At the DFT-PBEsol level, Ta5MoIr6 in Pm shows a calculated band gap of 0.00 eV. At the PBEsol+DMFT level, a Si_Ge center (site 3 of 3) in ScMn6Ge6 in P6/mmm (substitution level 1/18) shows a largest lasting moment of a d shell in the paramagnet of 1.843 μB and a largest instantaneous moment of a d shell of 2.575 μB. According to HSE06+D3(BJ), a Pb_Sn center (next to 6 Se) in TaSn2SSe5 in P3m1 (substitution level 1/8) (remark: doubtful: it includes the strain energy of another functional's geometry) has a substitution energy of 1.38 eV. At the DFT-r2SCAN level, a Ca_La center in La2RuNi3 in R-3m (substitution level 1/8) shows a substitution energy of 0.56 eV. According to DFT (LDA), a neutral V_Pd center in MnPdP in P4/nmm (24-site supercell) has a density of states within about 0.4 eV of the Fermi level of 0.576 states/eV per atom, a spin polarisation near the Fermi level of -29.19 %, a net spin moment of the cell of 14.77 μB and a largest spin moment on one atom of 1.939 μB. At the DFT-HSE06 level, As substituting for N in ZnAlNO in Pca21 (1 in 8) shows a calculated widest gap near the Fermi level of 2.603 eV and a calculated gap between filled and empty levels of 2.603 eV. According to DFT-r2SCAN, the (11-20) surface of Zr2PbC in P63/mmc (5.1 Å film) has a work function of 3.23 eV. At the DFT-HSE06 level, a Ba_Rb center (site 1 of 2) in hexagonal Rb2GeF6 in P6_3mc (substitution level 1/8) shows a lattice constant a of 6.042 Å, a lattice constant c of 9.734 Å, a mean distance from the doped site to its 12 nearest neighbours of 2.974 Å and a change in volume per atom of -0.408 %. According to v2-sregTM, the (101) surface plane of Mg3IrAu2 in P4/mmm (t_film = 15.0 Å) has a work function of 4.06 eV. According to PET-OMat-S (machine-learned potential), the (10-10) surface of MgZrSb2 in P-3m1 (10.6 Å film) has a surface energy of 0.68 J/m². At the rev-vdW-DF2 level, the (110) surface plane of Ti2GeSi3 in Pmm2 (t_film = 9.0 Å) (remark: doubtful: it includes the strain energy of another functional's geometry) shows a surface energy of 1.63 J/m². At the DFT-HSE06 level, the (001) surface plane of trirutile ZnTa2O6 (t_film = 18.3 Å) shows a calculated smallest direct gap of 4.054 eV. When bulk ZnTa2O6 (Pbcn) is measured, the band gap is 4.36 eV.